Y<sub>2</sub>C<sub>3</sub>N<sub>6</sub> [C2/m], +2.4% biaxial strain in the (001) plane, other dimensions held
functional: SCAN
remark: doubtful
hole mass (harmonic mean over directions): 1.624 m_e